We ran r²SCAN on tetragonal Ag4HfTe4 [I-42m] and found that its shear elastic modulus is 14 GPa and its elastic modulus is 37 GPa.

We ran r²SCAN on hexagonal Zn2Co3O8 [P63mc] and found that its B0 is 180 GPa.